crystal, symmetry, case, method, remark, "effective mode energy in charge state +2, one-dimensional +2/+1 configuration coordinate [meV]", "Franck–Condon energy EFC in final charge state +1, from the ground-state geometry of initial charge state +2 [eV]", "HR factor, q = +1, starting at the q = +2 geometry", "effective mode energy in charge state +1, one-dimensional +2/+1 configuration coordinate [meV]", FWHM at 0 K of the luminescence from electron capture by a centre of charge +2 [eV]
monoclinic ZrO2, P21/c, "Ni on Zr's site, net spin 2 μB at charge +2 and 1 μB at charge +1, in a metastable form at charge +1", DFT (r2SCAN), the same atoms are lower as another defect; one charge would lose its carrier to a band; such values missed their lab check, 29, 0.70, 15, 36, 0.42